Computed values

CrCuPd$_6$ [P4/mmm] was studied in optB88-vdW (remark: not the ground state), where its mean density of states in a window of roughly ±0.2 eV centred on E$_F$ equals 1.388 states/eV per atom, its DOS spin polarization near E$_F$ equals 34.06 % and its maximum local spin moment equals 2.697 μB.
CrB-type BNb [Cmcm] (-1% [100] uniaxial strain) was studied in LDA, where its mean density of states in a window of roughly ±0.2 eV centred on E$_F$ equals 0.245 states/eV per atom and its mean Fermi speed equals 5.930 10⁵ m/s.
Within PBEsol, HfMnSe$_4$ [C2/m] is found to have a mean density of states in a window of roughly ±0.2 eV centred on E$_F$ of 0.251 states/eV per atom, a DOS spin polarization near E$_F$ of 56.43 % and a maximum local spin moment of 3.406 μB.
GeSbTe3 [R3m] (+1.5% biaxial strain in the (0001) plane) was studied in vdW-DF2, where its mean density of states in a window of roughly ±0.2 eV centred on E$_F$ equals 0.603 states/eV per atom.
Within PBEsol, SrMg2Hg6 [Immm] (+1.2% biaxial strain in the (001) plane) is found to have a mean density of states in a window of roughly ±0.2 eV centred on E$_F$ of 0.374 states/eV per atom, an energy relative to the unstrained structure of 1.004 meV per atom and an average in-plane stress (σ$_{xx}$ + σ$_{yy}$)/2 (tensile > 0) of 0.552 GPa.
Ba2IrCuIn4 [Amm2] was studied in PBEsol, where its mean density of states in a window of roughly ±0.2 eV centred on E$_F$ equals 0.529 states/eV per atom.
Within HSE12s, La$_3$N$_2$Sn [I4/mmm] (P = 1 GPa) is found to have a mean density of states in a window of roughly ±0.2 eV centred on E$_F$ of 0.368 states/eV per atom.
Within PBEsol, CuCo2IO6 [R3] is found to have a mean density of states in a window of roughly ±0.2 eV centred on E$_F$ of 0.808 states/eV per atom, a DOS spin polarization near E$_F$ of -59.14 % and a maximum local spin moment of 2.382 μB.